Simulation summary

* orthorhombic MoSTe (Imm2, no. 44), free-standing 2D crystal, thickness of 2 layers: r2SCAN+rVV10 electron affinity χ 4.08 eV
* monoclinic HfS2Cl2 (C2/m, no. 12), free-standing 2D crystal, thickness of 2 layers: LDA electron affinity χ 4.58 eV
* ReOF2, Bi atom occupying a Re lattice site (BiRe) in a sheet, 1 out of 8: SCAN+rVV10 electron affinity χ 6.89 eV
* Sc2BiSbTe6, P atom occupying a Te lattice site (PTe) (site 1 of 6) in a sheet, 1 out of 12: r2SCAN (remark: doubtful) electron affinity χ 5.76 eV
* Cu2HfS3 (P21/m), (010) surface, 3.6 Å film: HSE06 electron affinity χ 3.84 eV
* trigonal BaTiV2O8 (P-3m1, no. 164), (10-10) facet, 4.8 Å thick: PBEsol electron affinity χ 3.94 eV
* InS (R-3m), sheet, 2 layers: LDA electron affinity χ 5.11 eV
* tetragonal phosphonium bromide (P4/nmm, no. 129), free-standing 2D crystal, 1L nanosheet: HSE06+D3 electron affinity χ 1.69 eV
* Bi2In3SbTe9, free-standing 2D crystal: r2SCAN (remark: doubtful) electron affinity χ 4.98 eV
* CsKPdH2 (I4mm), (110) surface, 12.0 Å film: r2SCAN electron affinity χ 1.33 eV
* rhombohedral Bi2Sb2Te3 (R-3m, no. 166), (11-20) facet, 8.7 Å thick: PBEsol electron affinity χ 4.15 eV
* trigonal ordered Mg0.25Cd0.25Zn0.5Te (P3m1, no. 156), (11-20) facet, 4.4 Å thick: LDA electron affinity χ 3.07 eV
* Ca2NbN3 (C2/c), (100) surface, 9.2 Å film: PBEsol electron affinity χ 2.82 eV
* tetragonal lithium zinc phosphate (I-4, no. 82), (100) facet, 7.1 Å thick: r2SCAN (remark: doubtful: the cell isn't fully relaxed) electron affinity χ 3.42 eV
* tetragonal GeSi2 (I4_1/amd, no. 141), (110) facet, d_slab = 12.4 Å, hydrogen termination: LDA electron affinity χ 3.75 eV
* monoclinic Zr2Sn3S3Se7 (Cm, no. 8), free-standing 2D crystal, thickness of 2 layers: BEEF-vdW (remark: doubtful) electron affinity χ 6.18 eV
* Cd3Zn2S2Te3 (Imm2), (100) surface, 4.3 Å film: HISS electron affinity χ 3.32 eV
* orthorhombic strontium stannate (Pnma, no. 62), (001) facet, 5.7 Å thick: HSE06 electron affinity χ 2.47 eV
* rhombohedral NaLuPo2 (R-3m, no. 166), (11-20) facet, 8.8 Å thick: optPBE-vdW electron affinity χ 3.56 eV
* monoclinic MgPbSe2 (C2/m, no. 12), (100) facet, 16.2 Å thick: r2SCAN+rVV10 electron affinity χ 3.31 eV
* orthorhombic Rb2PdSSe (Cmc2_1, no. 36), (100) facet, 7.4 Å thick: r2SCAN electron affinity χ 1.99 eV
* monoclinic VSiO3 (C2/c, no. 15), (001) facet, 7.4 Å thick: HSE03 (remark: not the ground state) electron affinity χ 4.25 eV
* tetragonal AgZn2GaS4 (I-42m, no. 121), (100) facet, 5.5 Å thick: PBEsol electron affinity χ 4.28 eV
* YTaN2O (Pnma), (100) surface, 8.5 Å film: PBEsol electron affinity χ 3.79 eV
* LiSnBr3, free-standing 2D crystal: LDA electron affinity χ 4.02 eV
* CaPb2Br6, Te atom occupying a Br lattice site (TeBr) (next to 3 Pb) in a sheet, 1 out of 18: r2SCAN (remark: doubtful) electron affinity χ 6.17 eV
* monoclinic cobalt phosphosulfide (P2_1/c, no. 14), (100) facet, 10.7 Å thick: HISS electron affinity χ 4.20 eV
* HfMo2O8, sheet: r2SCAN electron affinity χ 5.35 eV
* copper(III) fluoride, neutral F vacancy (VF) in a sheet, 32-atom simulation cell: r2SCAN (remark: doubtful) electron affinity χ 8.73 eV
* monoclinic MgCuInTe3 (Cm, no. 8), (010) facet, 6.6 Å thick: PBEsol electron affinity χ 4.19 eV
* MgSb2F8, neutral Sb vacancy (VSb) in a sheet, 33-atom simulation cell: HSE06 (remark: doubtful) electron affinity χ 7.74 eV
* ordered MoS0.5SeTe0.5, free-standing 2D crystal: LDA (remark: doubtful) electron affinity χ 4.26 eV